- Eu2FK5O13Si4 (space group P2_1/m, no. 11): hybrid DFT (HSE06) computed smallest valence-to-conduction band separation at the same k-point 3.35 eV
- GeS5Sr2Zr (space group Cmc2_1, no. 36): DFT (r2SCAN) computed smallest valence-to-conduction band separation at the same k-point 0.74 eV
- C16H8F8I4S2 (space group P-1): hybrid DFT (HSE06) computed smallest valence-to-conduction band separation at the same k-point 4.23 eV, computed electronic band gap Eg with SOC included 4.11 eV, computed direct gap Eg,dir with spin-orbit coupling included 4.20 eV
- Ca2FeO6Pt (space group P2_1/c, no. 14): hybrid DFT (HSE06) computed smallest valence-to-conduction band separation at the same k-point 0.85 eV
- Cr5N6 (space group P6_3/mcm, no. 193): hybrid DFT (HSE06) computed smallest valence-to-conduction band separation at the same k-point 0.43 eV
- Sr6Si2NBr (space group Fm-3m): hybrid DFT (HSE06) computed smallest valence-to-conduction band separation at the same k-point 0.47 eV, computed electronic band gap Eg with SOC included 0.46 eV
- F4Fr2Pb (space group I4/mmm, no. 139): hybrid DFT (HSE06) computed smallest valence-to-conduction band separation at the same k-point 4.55 eV, computed electronic band gap Eg with SOC included 3.78 eV, computed direct gap Eg,dir with spin-orbit coupling included 3.78 eV
- Ba2CrH7 (space group C2/c, no. 15): hybrid DFT (HSE06) computed smallest valence-to-conduction band separation at the same k-point 4.23 eV
- Li2NpO6Tl (space group R3, no. 146): hybrid DFT (HSE06) computed smallest valence-to-conduction band separation at the same k-point 2.61 eV, computed electronic band gap Eg with SOC included 2.24 eV, computed direct gap Eg,dir with spin-orbit coupling included 2.29 eV
- CrF5NaORb2 (space group Fmm2, no. 42): hybrid DFT (HSE06) computed smallest valence-to-conduction band separation at the same k-point 2.65 eV
- AlBa4NbO8 (space group P2_1/c, no. 14): DFT (r2SCAN) computed smallest valence-to-conduction band separation at the same k-point 3.49 eV
- LiLa2AgO2S2 (space group P-4m2): hybrid DFT (HSE06) computed smallest valence-to-conduction band separation at the same k-point 3.33 eV, computed electronic band gap Eg with SOC included 3.32 eV